Q: What does PBEsol give for β-Mo$_{2}$N (+3% (001) biaxial strain)?
A: The density of states within about 0.2 eV of the Fermi energy is 0.658 states/eV per atom, the E(ε) − E(0) is 31.33 meV/atom and the average in-plane stress (tensile positive) is 14.04 GPa.

Q: What does PBE give for Au$_{3}$Ag$_{2}$Sn [C2/m]?
A: The density of states within about 0.2 eV of the Fermi energy is 0.236 states/eV per atom.